Within r2SCAN+rVV10, polar o-ZrO2 co-doped on the cation sublattice with Si (3.12%) and Ti (3.12%) (fully relaxed, single Zr30SiTiO64 SQS) (remark: the polar phase is strongly distorted) is found to have an effective coordination number of Si of 4.0, a mean bond length of Si of 1.678 Å, an effective coordination number of Zr of 6.4, a mean bond length of Zr of 2.132 Å, an effective coordination number of Ti of 5.4 and a mean bond length of Ti of 1.964 Å.
Within r2SCAN+rVV10, polar o-ZrO2 co-doped on the cation sublattice with Si (3.12%) and Sn (3.12%) (fully relaxed, single Zr30SiSnO64 SQS) is found to have an effective coordination number of Si of 4.9, a mean bond length of Si of 1.783 Å, an effective coordination number of Zr of 6.5, a mean bond length of Zr of 2.137 Å, an effective coordination number of Sn of 6.1 and a mean bond length of Sn of 2.084 Å.